Calculated properties

Al at the Σ7 (111) twist grain boundary in fcc Cu (substituting for Cu, 2.58 solute atoms per nm²) was studied in r²SCAN (remark: the solute changed the boundary's structure), where its shortest Al-Cu distance equals 2.50 Å, its Bader charge of the Al solute equals 1.70 e and its expansion normal to the boundary, relative to the clean one equals 0.03 Å.